Calculated properties

- La2NI2F (Ibam): r2SCAN+rVV10 nearest-neighbour La–N distance 2.33 angstrom, nearest-neighbour La–F distance 2.58 angstrom, nearest-neighbour La–I distance 3.37 angstrom
- Zr-Cu-Al compound Zr₂CuAl₃ (P6₃/mmc): DFT (r2SCAN) nearest-neighbour Cu–Al distance 2.59 angstrom, minimum Zr–Zr interatomic distance 3.00 angstrom
- NaCl-type LaO: DFT (r2SCAN) nearest-neighbour La–O distance 2.57 angstrom
- Am3TaO6 (P21/c): DFT (r2SCAN) nearest-neighbour Ta–O distance 2.00 angstrom, nearest-neighbour Am–O distance 2.37 angstrom
- HfMnB₄ (hafnium manganese boride) (Cmmm): DFT (r2SCAN) minimum B–B interatomic distance 1.70 angstrom, nearest-neighbour Mn–B distance 2.18 angstrom, nearest-neighbour Hf–B distance 2.48 angstrom
- Na₄Pa₃NpN₈ (sodium protactinium neptunium nitride) (R-3m): DFT (r2SCAN) nearest-neighbour Np–N distance 2.28 angstrom, nearest-neighbour Pa–N distance 2.30 angstrom, nearest-neighbour Na–N distance 2.71 angstrom
- Ni6Cu5As (Immm): DFT (r2SCAN) nearest-neighbour Ni–As distance 2.37 angstrom, nearest-neighbour Ni–Cu distance 2.38 angstrom
- Sr-Cu-Au compound Sr₃CuAu₃ (C2/m): DFT (r2SCAN) nearest-neighbour Cu–Au distance 2.56 angstrom, minimum Au–Au interatomic distance 2.82 angstrom, nearest-neighbour Sr–Au distance 3.17 angstrom, nearest-neighbour Sr–Cu distance 3.22 angstrom
- HfTiAu6 (C2/m): DFT (r2SCAN) minimum Au–Au interatomic distance 2.85 angstrom, nearest-neighbour Ti–Au distance 2.85 angstrom, nearest-neighbour Hf–Au distance 2.89 angstrom
- Sr₅CaAl₂O₈F₂ (Fmm2): DFT (r2SCAN) nearest-neighbour Al–O distance 1.77 angstrom, nearest-neighbour Ca–O distance 2.35 angstrom, nearest-neighbour Ca–F distance 2.43 angstrom, nearest-neighbour Sr–O distance 2.44 angstrom
- C28H46Ni (P-1): r2SCAN+rVV10 nearest-neighbour C–H distance 1.08 angstrom, minimum C–C interatomic distance 1.43 angstrom, nearest-neighbour Ni–C distance 2.16 angstrom
- Sr2Cr2O7 (P-1): r2SCAN+U nearest-neighbour Cr–O distance 1.64 angstrom, nearest-neighbour Sr–O distance 2.50 angstrom
- Ca₈BiSb₅ (calcium bismuth antimonide) (I-4): r2SCAN+rVV10 nearest-neighbour Ca–Sb distance 3.16 angstrom, nearest-neighbour Ca–Bi distance 3.22 angstrom
- Fe2Ni7 (P-62m): DFT (r2SCAN) nearest-neighbour Fe–Ni distance 2.36 angstrom, minimum Ni–Ni interatomic distance 2.41 angstrom
- Ag-In-Sn compound AgIn₆Sn₂ (C2/m): DFT (r2SCAN) nearest-neighbour Ag–In distance 2.81 angstrom, nearest-neighbour Ag–Sn distance 2.99 angstrom, nearest-neighbour In–Sn distance 3.11 angstrom
- D022 HfAl₃: DFT (r2SCAN) minimum Al–Al interatomic distance 2.77 angstrom, nearest-neighbour Hf–Al distance 2.77 angstrom